We ran r2SCAN+rVV10 on monoclinic Na6SrCaBi2O10 (C2, No. 5) and found that its magnetic moment is 0.00 μB/atom.